| formula | space group | system | functional | result |
|---|---|---|---|---|
| InAlPAs | P3m1 | on the lattice of InAlPSb | PBEsol | G_VRH 31.64 GPa; polycrystalline Young's modulus (Hill) 74.82 GPa; elastic tensor component C11 85.37 GPa; elastic tensor component C12 21.55 GPa; elastic tensor component C13 11.02 GPa; elastic tensor component C33 95.22 GPa |
| CaNi5Se6 | C2/m | - | PET-OMat-S (machine-learned potential) | V/N 17.5 Å3/atom |
| Ag2SnSe2Te | Cmc21 | at 0.5 GPa | PET-OMat-S (machine-learned potential) | V/N 30.2 Å3/atom |
| Y4Co3Zn | Pmm2 | -0.5% biaxial strain in the (010) plane | MACE-MPA-0 (machine-learned potential) | strain energy per atom 0.183 meV per atom; mean in-plane normal stress in the tension-positive convention -0.278 GPa |